Simulation summary

compound; space group; system; functional; remark; result
Co5Ru2; C2/m; -; SevenNet-0 (machine-learned potential); -; enthalpy of formation 0.08 eV per atom
Al5Sc3; Cmmm; -; HSE06 hybrid DFT; -; "average DOS within approximately ±0.2 eV of the Fermi level 0.387 states/eV per atom; G_Hill 59.19 GPa; Young's modulus (Voigt–Reuss–Hill average) 143.8 GPa; Voigt-Reuss-Hill Poisson ratio ν_VRH 0.215; isotropic aggregate VP 7.346 km s⁻¹; S-wave velocity of the polycrystalline material 4.426 km s⁻¹"
La2S2HF; P-6m2; -; DD-r2SCANH; -; theoretical bandgap energy 3.38 eV
IrAl3; P63/mmc; -; HSE06 hybrid DFT; -; theoretical bandgap energy 0.00 eV
Pd6Ni; C2/m; -; MACE-MPA-0 (machine-learned potential); -; enthalpy of formation 0.02 eV per atom
Cs4IrS4; C2/m; -; HSE06 hybrid DFT; not the ground state; total magnetic moment per atom 0.33 Bohr magnetons per atom
Sc2GeO4; R-3m; at 6 GPa; r2SCAN meta-GGA; -; relative volume variation -8.311 %
Mg2AgO6I; R3; R3 order with 88% unlike pairs; SevenNet-0 (machine-learned potential); -; cell volume per atom 12.0 Å^3/atom
β-Sn; I41/amd; -; DFT (PBEsol); -; "average DOS within approximately ±0.2 eV of the Fermi level 0.467 states/eV per atom; avg. Fermi velocity vF 12.85 10⁵ m/s; ΔE vs. the cubic diamond phase -26.73 meV/atom"
Sb2Sc2Se3Te3; R3m; (0001)-plane biaxial strain: -1.5%; r2SCANh; -; theoretical direct band gap 1.209 eV
UPd5Al2; I4/mmm; -; r2SCAN-L; -; "average DOS within approximately ±0.2 eV of the Fermi level 0.772 states/eV per atom; spin polarisation of the electronic states near the Fermi level 70.68 %; largest local spin magnetic moment μ_spin 2.351 μ_B"
Al4CO4; Cmc21; +2.25% shear strain between [010] and [100]; GW (G0W0@r2SCAN); -; "theoretical direct band gap 6.209 eV; optical transition energy (median) 11.72 eV"
Hf4AuHgC2; P-6m2; -; PET-OMAD-S (machine-learned potential); -; cell volume per atom 16.4 Å^3/atom
MgCu2PbSe4; I-4; -; SCAN+rVV10; -; average DOS within approximately ±0.2 eV of the Fermi level 0.258 states/eV per atom
PuI3; -; sheet; HSE06 hybrid DFT; -; largest local spin magnetic moment μ_spin 5.022 μ_B
Na2TlPSe4; I-42m; -; DSH; -; theoretical direct band gap 3.340 eV
Sr4SbNBr2; P21/m; -; HSE06 hybrid DFT; -; "crystallographic density Dx 4.218 g cm⁻³; average distance from each atom to its closest neighbor 2.884 Å; lattice parameter along the a axis 9.029 Å; b-axis length 4.342 Å; lattice parameter c 12.98 Å; β angle of the conventional unit cell 92.28 °"
NbMo6; Fmmm; -; MS-PBEl; -; average DOS within approximately ±0.2 eV of the Fermi level 0.508 states/eV per atom
Ta2W2Cu; I4/mmm; -; r2SCAN meta-GGA; -; "crystallographic density Dx 16.54 g cm⁻³; average distance from each atom to its closest neighbor 2.717 Å; lattice parameter along the a axis 3.205 Å; lattice parameter c 15.51 Å; average Cu-site bond length (8 nearest neighbors) 2.704 Å"
C4H10Cl2N10Zn; C2/c; -; HSE06+D3; -; "shortest Cl–neighbor distance in the first coordination shell 2.276 Å; longest Cl bond length in the first coordination shell 2.637 Å"
ZrTiNi2Si2; R3m; -; HSE06 hybrid DFT; -; "theoretical direct band gap 1.454 eV; G_Hill 97.72 GPa; Young's modulus (Voigt–Reuss–Hill average) 245.2 GPa; elastic stiffness coefficient c11 301.6 GPa; elastic stiffness coefficient c12 99.04 GPa; elastic stiffness coefficient c13 100.3 GPa"
PuIr2Si2; P4/nmm; -; optB86b-vdW; not the ground state; total magnetic moment per atom 0.99 Bohr magnetons per atom
Pb3SnS4; C2/c; -; DFT-LDA; doubtful: it includes the strain energy of another functional's geometry; relative energy taking the C2/m atomic ordering with 42% unlike-species pairs as zero -0.237 meV/atom
AlB5N5As; P-6m2; -; r2SCAN+rVV10; -; "crystallographic density Dx 2.459 g cm⁻³; average distance from each atom to its closest neighbor 1.704 Å; lattice parameter along the a axis 2.951 Å; lattice parameter c 20.23 Å; average As-site bond length (3 nearest neighbors) 1.704 Å"
FeCo5Pd; R3m; -2.4% uniaxial strain along [11-20], other dimensions held; EAM (force field); -; "strain energy 6.063 meV/atom; uniaxial normal stress (compression negative) -7.118 GPa"
SeOCl2; P21/m; -; r2SCAN+D3(BJ); -; optical transition energy (median) 6.590 eV
Sn3WTe2S2Se4; Pm; -; DFT-LDA; -; average DOS within approximately ±0.4 eV of the Fermi level 0.314 states/eV per atom
CdBi2S4; C2/m; -; optB88-vdW; -; theoretical direct band gap 1.524 eV
CuAgBiF8; Cm; under uniaxial strain of -1.5% in the [100] direction; DFT (PBEsol); -; total magnetic moment per atom 0.09 Bohr magnetons per atom
NaGaTe2; P-4m2; (001)-plane biaxial strain: -0.5%; HSE06 hybrid DFT; -; relative change in the (001) interplanar spacing 0.385 %
Ca2MgPt4Al3; P-4m2; -; r2SCAN meta-GGA; -; average DOS within approximately ±0.2 eV of the Fermi level 0.426 states/eV per atom
Sn2SiPTe2; P-4m2; -; rVV10; -; cell volume per atom 26.6 Å^3/atom